Calculated properties

crystal	case	functional	remark	change in standard Gibbs free energy at 25 °C [kJ mol⁻¹]
the aqueous conversion of [Pb(NH2OH)(OH)(H2O)4]⁺ (distorted pentagonal pyramidal, singlet, ligand bound by 1 amine N, protonated at O on N) to [Pb(NH2OH)(OH)(H2O)2]⁺ (seesaw, singlet, ligand bound by 1 amine N, protonated at O on N)	balanced by liquid water; ligand, in any protonation state: hydroxylamine	r2SCAN-D4/SMD//B3LYP-D4 with no outer waters	not checked against measurements	-20.9
aqueous conversion of [Ru(C2H5O7P2)(H2O)4] (octahedral, doublet, ligand bound by 2 phosphoryl O, protonated at alcohol O and phosphoryl O) to [Ru(C2H6O7P2)(OH)(H2O)3] (octahedral, doublet, ligand bound by 2 phosphoryl O, protonated at alcohol O and phosphoryl O ×2)	balanced by liquid water; ligand, in any protonation state: 1-hydroxyethane-1,1-diphosphonate	r2SCAN-D4/SMD//B3LYP-D4 with no outer waters	not checked against measurements	5.3
the aqueous conversion of [In(CH2N5)(CH3N5)(OH)(H2O)3]⁺ (octahedral, singlet, ligand bound by 2 ring N, protonated at ring N) to [In(CH2N5)(CH3N5)(OH)(H2O)4]⁺ (capped trigonal prismatic, singlet, ligand bound by 2 ring N, protonated at ring N)	balanced by liquid water; ligand, in any protonation state: 5-aminotetrazolate	ωB97M-V/SMD//B3LYP-D4 with 12 explicit outer waters and a learned potential's vibrations	not checked against measurements; unsure by about 10 kJ/mol	34.0
aqueous conversion of [Pb(HPO4)(H2O)3] (distorted pyramidal, with the ion at the apex, singlet, ligand bound by 1 phosphoryl O, protonated at phosphoryl O) to [Pb(HPO4)(H2O)2] (trigonal pyramidal, singlet, ligand bound by 1 phosphoryl O, protonated at phosphoryl O)	balanced by liquid water; ligand, in any protonation state: phosphate	PBE0-D3(BJ)/SMD//B3LYP-D4 with no outer waters	not checked against measurements	-8.8
aqueous conversion of [Ba(HO2)(H2O)8]⁺ (capped square antiprismatic, singlet, ligand bound by 1 O, protonated at O) to [Ba(HO2)(H2O)6]⁺ (square antiprismatic, singlet, ligand bound by 1 O and 1 OH, protonated at coordinated O)	balanced by liquid water; ligand, in any protonation state: peroxide	r2SCAN-D4/SMD//B3LYP-D4 with no outer waters	not checked against measurements	-11.0
aqueous conversion of [Cd(NO3)2(H2O)4] (pentagonal bipyramidal, singlet, ligand bound by 3 O) to [Cd(NO3)2(H2O)2] (octahedral, singlet, ligand bound by 4 O)	balanced by liquid water; ligand, in any protonation state: nitrate	ωB97M-V/SMD//B3LYP-D4 with no outer waters	not checked against measurements	7.8
aqueous conversion of [Ti(C6H6NO6)(OH)(H2O)] (octahedral, singlet, ligand bound by 1 amine N and 3 carboxyl O) to [Ti(C6H6NO6)(OH)(H2O)2] (pentagonal bipyramidal, singlet, ligand bound by 1 amine N and 3 carboxyl O)	balanced by liquid water; ligand, in any protonation state: nitrilotriacetate	ωB97M-V/SMD//B3LYP-D4 with 12 explicit outer waters and a learned potential's vibrations	not checked against measurements; unsure by about 10 kJ/mol	4.0
aqueous conversion of [VO(H2O2)(O2)(H2O)3]⁺ (distorted pentagonal bipyramidal, singlet, ligand bound by 2 O and 1 OH, protonated at O and coordinated O) to [V(O2)2(H2O)3]⁺ (pentagonal bipyramidal, singlet, ligand bound by 4 O)	balanced by liquid water; ligand, in any protonation state: peroxide	r2SCAN-D4/SMD//B3LYP-D4 with no outer waters	not checked against measurements	-14.8
aqueous conversion of [Al(HSO3)(OH)(H2O)4]⁺ (octahedral, singlet, ligand bound by 1 O, protonated at O) to [Al(SO3)(H2O)5]⁺ (octahedral, singlet, ligand bound by 1 O)	balanced by liquid water; ligand, in any protonation state: sulfite	ωB97M-V/SMD//B3LYP-D4 with no outer waters	not checked against measurements	0.8
aqueous conversion of [Zn(CH2N5)(OH)(H2O)2] (distorted tetrahedral, singlet, ligand bound by 1 ring N) to [Zn(CH3N5)(OH)2(H2O)] (tetrahedral, singlet, ligand bound by 1 ring N, protonated at ring N)	balanced by liquid water; ligand, in any protonation state: 5-aminotetrazolate	PBE0-D3(BJ)/SMD//B3LYP-D4 with no outer waters	not checked against measurements	11.2
aqueous conversion of [Ca(HPO4)(H2O)7] (dodecahedral, singlet, ligand bound by 1 phosphoryl O, protonated at phosphoryl O) to [Ca(HPO4)(H2O)5] (octahedral, singlet, ligand bound by 1 phosphoryl O, protonated at phosphoryl O)	balanced by liquid water; ligand, in any protonation state: phosphate	ωB97M-V/SMD//B3LYP-D4 with no outer waters	not checked against measurements	-3.6
aqueous conversion of [Cu(C7H6N2)(H2O)2]⁺ (distorted T-shaped, singlet, ligand bound by 1 ring N, protonated at ring N) to [Cu(C7H6N2)(H2O)]⁺ (linear, singlet, ligand bound by 1 ring N, protonated at ring N)	balanced by liquid water; ligand, in any protonation state: benzimidazole	LC-ωPBE-D3(BJ)/SMD//B3LYP-D4 with no outer waters	not checked against measurements	-4.7
aqueous conversion of [Cu(C2H2O2S)(H2O)3] (square pyramidal, doublet, ligand bound by 1 carboxyl O and 1 thiol S) to [Cu(C2H2O2S)(H2O)2] (square planar, doublet, ligand bound by 1 carboxyl O and 1 thiol S)	balanced by liquid water; ligand, in any protonation state: thioglycolate	ωB97M-V/SMD//B3LYP-D4 with no outer waters	not checked against measurements	-0.5
aqueous conversion of [Zn(C6H5O2)(H2O)4]⁺ (octahedral, singlet, ligand bound by 1 phenolic O and 1 phenolic OH, protonated at coordinated phenolic O) to [Zn(C6H5O2)(H2O)5]⁺ (octahedral, singlet, ligand bound by 1 phenolic O, protonated at phenolic O)	balanced by liquid water; ligand, in any protonation state: catecholate	LC-ωPBE-D3(BJ)/SMD//B3LYP-D4 with no outer waters	not checked against measurements	18.0
the aqueous conversion of [In(C2H7NO)(H2O)4]³⁺ (octahedral, singlet, ligand bound by 1 alcohol OH and 1 amine N, protonated at coordinated alcohol O) to [In(C2H7NO)(H2O)5]³⁺ (octahedral, singlet, ligand bound by 1 amine N, protonated at alcohol O)	balanced by liquid water; ligand, in any protonation state: ethanolamine	PBE0-D3(BJ)/SMD//B3LYP-D4 with no outer waters	not checked against measurements	11.0
aqueous conversion of [VO2(H2O)4]⁺ (distorted octahedral, singlet) to [VO(OH)2(H2O)]⁺ (tetrahedral, singlet)	balanced by liquid water	LC-ωPBE-D3(BJ)/SMD//B3LYP-D4 with no outer waters	not checked against measurements	8.6
aqueous conversion of [In(CN)(H2O)6]²⁺ (pentagonal bipyramidal, singlet, ligand bound by 1 C) to [In(CN)(H2O)5]²⁺ (octahedral, singlet, ligand bound by 1 C)	balanced by liquid water; ligand, in any protonation state: cyanide	ωB97M-V/SMD//B3LYP-D4 with no outer waters	not checked against measurements	-16.9
aqueous conversion of [Ni(C2H4NO2)(OH)(H2O)3] (octahedral, triplet, ligand bound by 1 amine N and 1 carboxyl O) to [Ni(C2H4NO2)(OH)(H2O)4] (octahedral, triplet, ligand bound by 1 amine N)	balanced by liquid water; ligand, in any protonation state: glycinate	ωB97M-V/SMD//B3LYP-D4 with no outer waters	not checked against measurements	32.0
the aqueous conversion of [Ru(S2O3)(H2O)5]⁺ (octahedral, doublet, ligand bound by 1 S) to [Ru(S2O3)(H2O)4]⁺ (octahedral, doublet, ligand bound by 1 S and 1 sulfuryl O)	balanced by liquid water; ligand, in any protonation state: thiosulfate	ωB97M-V/SMD//B3LYP-D4 with no outer waters	not checked against measurements	4.9
the aqueous conversion of [Co(C6H4O2)(H2O)4] (octahedral, quartet, ligand bound by 2 phenolic O) to [Co(C6H5O2)(OH)(H2O)2] (trigonal bipyramidal, quartet, ligand bound by 1 phenolic O and 1 phenolic OH, protonated at coordinated phenolic O)	balanced by liquid water; ligand, in any protonation state: catecholate	PBE0-D3(BJ)/SMD//B3LYP-D4 with no outer waters	not checked against measurements	11.3
aqueous conversion of [NbO(NH2OH)(OH)3(H2O)] (distorted octahedral, singlet, ligand bound by 1 O on N, protonated at amine N) to [NbO(NH2O)(OH)2] (trigonal bipyramidal, singlet, ligand bound by 1 O on N and 1 amine N)	balanced by liquid water; ligand, in any protonation state: hydroxylamine	PBE0-D3(BJ)/SMD//B3LYP-D4 with no outer waters	not checked against measurements	-14.7
aqueous conversion of [Si(H2SiO4)(H3SiO4)(OH)2]⁻ (tetrahedral, singlet, ligand bound by 2 O, protonated at O ×5) to [Si(H3SiO4)2(OH)3]⁻ (trigonal bipyramidal, singlet, ligand bound by 2 O, protonated at O ×6)	balanced by liquid water; ligand, in any protonation state: silicate	LC-ωPBE-D3(BJ)/SMD//B3LYP-D4 with no outer waters	not checked against measurements	36.5
aqueous conversion of [Cu(C2H4NO2)(OH)(H2O)2] (square pyramidal, doublet, ligand bound by 1 amine N and 1 carboxyl O) to [Cu(C2H4NO2)(OH)(H2O)] (square planar, doublet, ligand bound by 1 amine N and 1 carboxyl O)	balanced by liquid water; ligand, in any protonation state: glycinate	PBE0-D3(BJ)/SMD//B3LYP-D4 with no outer waters	not checked against measurements	-3.6
aqueous conversion of [Sc(H3SiO4)(H2O)5]²⁺ (octahedral, singlet, ligand bound by 1 O, protonated at O ×3) to [Sc(H3SiO4)(H2O)7]²⁺ (dodecahedral, singlet, ligand bound by 1 O, protonated at O ×3)	balanced by liquid water; ligand, in any protonation state: silicate	r2SCAN-D4/SMD//B3LYP-D4 with no outer waters	not checked against measurements	25.4
aqueous conversion of [Zr(H3SiO4)2(OH)2(H2O)3] (pentagonal bipyramidal, singlet, ligand bound by 2 O, protonated at O ×6) to [Zr(H3SiO4)2(OH)2(H2O)] (trigonal bipyramidal, singlet, ligand bound by 2 O, protonated at O ×6)	balanced by liquid water; ligand, in any protonation state: silicate	PBE0-D3(BJ)/SMD//B3LYP-D4 with no outer waters	not checked against measurements	-15.3
the aqueous conversion of [Sn(HPO4)(OH)4(H2O)]²⁻ (octahedral, singlet, ligand bound by 1 phosphoryl O, protonated at phosphoryl O) to [Sn(H2PO4)(OH)5]²⁻ (octahedral, singlet, ligand bound by 1 phosphoryl O, protonated at phosphoryl O ×2)	balanced by liquid water; ligand, in any protonation state: phosphate	ωB97M-V/SMD//B3LYP-D4 with 12 explicit outer waters and a learned potential's vibrations	not checked against measurements; unsure by about 10 kJ/mol	29.0
the aqueous conversion of [Co(NCS)(H2O)5]⁺ (octahedral, quartet, ligand bound by 1 N) to [Co(NCS)(H2O)4]⁺ (trigonal bipyramidal, quartet, ligand bound by 1 N)	balanced by liquid water; ligand, in any protonation state: thiocyanate	PBE0-D3(BJ)/SMD//B3LYP-D4 with no outer waters	not checked against measurements	12.1
aqueous conversion of [Ge(C2O4)2(H2O)2] (octahedral, singlet, ligand bound by 4 carboxyl O) to [Ge(C2HO4)(C2O4)(OH)(H2O)2] (octahedral, singlet, ligand bound by 3 carboxyl O, protonated at carboxyl O)	balanced by liquid water; ligand, in any protonation state: oxalate	PBE0-D3(BJ)/SMD//B3LYP-D4 with no outer waters	not checked against measurements	24.5
aqueous conversion of [Ce(H2PO4)(H2O)7]²⁺ (square antiprismatic, doublet, ligand bound by 1 phosphoryl O, protonated at phosphoryl O ×2) to [Ce(H2PO4)(H2O)8]²⁺ (capped square antiprismatic, doublet, ligand bound by 1 phosphoryl O, protonated at phosphoryl O ×2)	balanced by liquid water; ligand, in any protonation state: phosphate	LC-ωPBE-D3(BJ)/SMD//B3LYP-D4 with no outer waters	not checked against measurements	13.3
the aqueous conversion of [Zr(H3SiO4)(OH)3(H2O)2] (distorted octahedral, singlet, ligand bound by 1 O, protonated at O ×3) to [Zr(H3SiO4)(OH)3(H2O)] (trigonal bipyramidal, singlet, ligand bound by 1 O, protonated at O ×3)	balanced by liquid water; ligand, in any protonation state: silicate	PBE0-D3(BJ)/SMD//B3LYP-D4 with no outer waters	not checked against measurements	5.1
aqueous conversion of [CeCl(H2O)7]²⁺ (dodecahedral, doublet) to [CeCl(H2O)8]²⁺ (capped square antiprismatic, doublet)	balanced by liquid water	ωB97M-V/SMD//B3LYP-D4 with no outer waters	not checked against measurements	-3.2
aqueous conversion of [La(OH)2(H2O)6]⁺ (square antiprismatic, singlet) to [La(OH)2(H2O)4]⁺ (octahedral, singlet)	balanced by liquid water	ωB97M-V/SMD//B3LYP-D4 with 12 explicit outer waters and a learned potential's vibrations	not checked against measurements; unsure by about 10 kJ/mol	27.0